Simulation summary

When O interstitial in amorphous InGaZnO4 (at a site where it rests at charge 0 as a peroxide ion, with O bonded to Ga at 1.91 Å, In at 2.13 Å, and O bonded to In at 2.19 Å, In at 2.33 Å) is calculated with r²SCAN (remark: a learned potential made the glass; not checked against measurements, and a related check on crystals missed; a single hole may be bound too weakly; one site in one model; includes a lasting rearrangement of the glass), the (-1/-2) level's depth below the conduction band minimum is 0.90 eV and the (-1/-2) level relative to the valence band maximum is 0.55 eV.
When substitutional N on the O site in amorphous Ga-Zn-O (Ga:Zn = 5:1) (at an O site originally bonded to Ga at 1.81 Å, Ga at 1.84 Å, Zn at 2.08 Å) is calculated with r²SCAN (remark: a learned potential made the glass; not checked against measurements, and a related check on crystals missed; the RPA puts such levels lower in energy; one site in one model), the (+1/-1) level's depth below the conduction band minimum is 1.41 eV.